Calculated properties

Formula & Space group & Functional & Remark & Energy of mixing ΔE_mix (reference states: NaBiO2 and NaSbO2, both in space group C2/c) [meV per atom] \\
\hline
BiNa2O4Sb & C2, no. 5 & r²SCAN & doubtful: it includes the strain energy of another functional's geometry & -2.349 \\